DFT results

DFT-r2SCAN predicts that Ni₂B (C2/m, #12) has an elastic stiffness C44 of 147 GPa, an elastic stiffness C55 of 103 GPa, an elastic stiffness C66 of 102 GPa, an elastic stiffness C15 of 23.8 GPa, an elastic stiffness C25 of -11.0 GPa and an elastic stiffness C35 of -12.2 GPa.